elementary step MoO(acac)* → O* + Mo(acac)* over Mo(110), acac: acetylacetonate | harmonic transition-state theory on RPBE//rev-vdW-DF2 | log10 k_f(200 °C) in s⁻¹: 4.0 | log10 k_f(300 °C) in s⁻¹: 5.6 | log10 k_f(400 °C) in s⁻¹: 6.7 | log10 of the reverse rate constant in s⁻¹ at 300 °C, per site at unit coverages: 6.6
decomposition of surface-bound CFO to surface-bound CF and oxygen adatom on Ir(100) | harmonic transition-state theory on optB88-vdW//rev-vdW-DF2 (remark: the same calculation in rev-vdW-DF2 missed its lab check on barriers) | log10 k_f(200 °C) in s⁻¹: 4.6 | log10 k_f(300 °C) in s⁻¹: 5.9 | log10 k_f(400 °C) in s⁻¹: 6.9 | log10 of the reverse rate constant in s⁻¹ at 300 °C, per site at unit coverages: 6.0
surface reaction cyclo[CCH₂CH₂CHCCH₂CHCH](ads) → cyclo[CCH₂CHCHCCH₂CHCH](ads) + H(ads) on Rh(100) | harmonic transition-state theory on rev-vdW-DF2 (remark: this method missed its lab check on barriers) | log10 k_f(200 °C) in s⁻¹: 10.1 | log10 k_f(300 °C) in s⁻¹: 10.6 | log10 k_f(400 °C) in s⁻¹: 10.9 | log10 of the reverse rate constant in s⁻¹ at 300 °C, per site at unit coverages: 7.5
the reaction Ru(EtCp)(dmpd)* → Ru(dmpd)* + (EtCp)* on Ru(10-15) precovered with 5.9 O per nm², 1.69 nm² cell, dmpd: 2,4-dimethylpentadienyl | harmonic transition-state theory on r2SCAN+rVV10//rev-vdW-DF2 (remark: the same calculation in rev-vdW-DF2 missed its lab check on clean surfaces' barriers; the layer rearranges into a higher form than its reference, and a lower one may exist; the barrier may be far too high, as the path may not begin at the reactant's lowest pose; the search may have missed a lower arrangement of the layer; may be too fast, as any rise to the separated fragments isn't counted) | log10 k_f(200 °C) in s⁻¹: -13.3 | log10 k_f(300 °C) in s⁻¹: -8.6 | log10 k_f(400 °C) in s⁻¹: -5.2
reaction Ni(iPr-amd)2* → Ni(iPr-amd)* + iPr-amd* on Al/Ni-terminated NiAl(110) precovered with 7.3 CH3 per nm², 1.64 nm² cell, iPr-amd: N,N'-diisopropylacetamidinate | harmonic transition-state theory on RPBE//rev-vdW-DF2 (remark: the barrier may be too high, as the path starts above the reactants' lowest state; only an estimate, as no saddle converged; may be too fast, as any rise to the separated fragments isn't counted; the reactant is unbound in this method, so this means little) | log10 k_f(200 °C) in s⁻¹: -27.4 | log10 k_f(300 °C) in s⁻¹: -20.6 | log10 k_f(400 °C) in s⁻¹: -15.8
HfNI₂* dissociation to HfI₂* and N* on HfN(100) with mixed Hf/N termination | harmonic transition-state theory on optB88-vdW//rev-vdW-DF2 (remark: the same calculation in rev-vdW-DF2 missed its lab check on barriers) | log10 k_f(200 °C) in s⁻¹: -20.0 | log10 k_f(300 °C) in s⁻¹: -14.3 | log10 k_f(400 °C) in s⁻¹: -10.3 | log10 of the reverse rate constant in s⁻¹ at 300 °C, per site at unit coverages: 7.3